Computed values

We ran r2SCAN on scheelite-type KRuO4 and found that its ⟨V_Bader⟩(K) is 19.2 Å³, its ⟨V_Bader⟩(Ru) is 11.3 Å³ and its ⟨V_Bader⟩(O) is 17.5 Å³. We ran r2SCAN+rVV10 on Cs2RbBAs2 in C2/c and found that its ⟨V_Bader⟩(Cs) is 40.2 Å³, its ⟨V_Bader⟩(Rb) is 31.2 Å³, its ⟨V_Bader⟩(B) is 15.6 Å³ and its ⟨V_Bader⟩(As) is 45.6 Å³. When K1 O6 Te2 in C2/m, no. 12 is calculated with r2SCAN, the ⟨V_Bader⟩(K) is 21.5 Å³, the ⟨V_Bader⟩(Te) is 10.0 Å³ and the ⟨V_Bader⟩(O) is 14.9 Å³. We ran r2SCAN on Bi1 In4 Sn5 in P4/mmm, no. 123 and found that its ⟨V_Bader⟩(In) is 25.4 Å³, its ⟨V_Bader⟩(Sn) is 28.3 Å³ and its ⟨V_Bader⟩(Bi) is 30.6 Å³. We ran r2SCAN+rVV10 on C15H18O5S2 in Cc, no. 9 and found that its ⟨V_Bader⟩(C) is 8.5 Å³, its ⟨V_Bader⟩(H) is 6.5 Å³, its ⟨V_Bader⟩(O) is 18.5 Å³ and its ⟨V_Bader⟩(S) is 6.9 Å³. When Ca1 Ga1 Ir1 Zn1 in Amm2, no. 38 is calculated with r2SCAN, the ⟨V_Bader⟩(Ca) is 13.8 Å³, the ⟨V_Bader⟩(Ir) is 26.1 Å³, the ⟨V_Bader⟩(Zn) is 17.8 Å³ and the ⟨V_Bader⟩(Ga) is 18.6 Å³. We ran r2SCAN+U on Ba1 Mn2 O5 Sr1 in P4/mmm, no. 123 and found that its ⟨V_Bader⟩(Ba) is 20.9 Å³, its ⟨V_Bader⟩(Sr) is 15.3 Å³, its ⟨V_Bader⟩(Mn) is 9.4 Å³ and its ⟨V_Bader⟩(O) is 12.7 Å³. We ran r2SCAN on H2 K1 O4 P1 in P2_1/c, no. 14 and found that its ⟨V_Bader⟩(K) is 20.4 Å³, its ⟨V_Bader⟩(H) is 1.2 Å³, its ⟨V_Bader⟩(P) is 2.9 Å³ and its ⟨V_Bader⟩(O) is 17.6 Å³.